Computed values

Formula & Case & Functional & Remark & Length of the shortest zinc–oxygen bond [Å] & Maximum Zn–O bond length [Å] & Zinc–sulfur bond distance to the adsorbate [Å] \\
\hline
hydroxyl-terminated wurtzite ZnO(0001) with bridging OH at a surface density of 5.6 nm⁻² & surface Zn atom (bonded to 3 O, and to S of the adsorbate; 1.4 Å below the adsorbate-free surface's top heavy atom) beside intact adsorbed H2S, coverage = 0.92/nm2 & r²SCAN+rVV10 & the slab has an unscreened polarization field; at best metastable, as a reacted form is lower; a bond of the surface opens & 1.92 & 1.94 & 2.49 \\